First-principles data

| Crystal | Symmetry | Functional | Result |
|---|---|---|---|
| tetragonal K4PtO4 | I4/m | r²SCAN | minimum Pt–O interatomic distance 1.94 Å; minimum K–O interatomic distance 2.58 Å |
| Hf5N2 | C2/c | r²SCAN | minimum Hf–N interatomic distance 2.22 Å |